Calculated properties

intermetallic Y4Au3Zn [P4/mmm] | DFT-HSE06 | density of states within about 0.4 eV of the Fermi level: 0.475 states/eV per atom
face-centered tetragonal In, substitutional niobium (Nb_In), 1 in every 32 substituted | DFT-r2SCAN | density of states within about 0.4 eV of the Fermi level: 0.445 states/eV per atom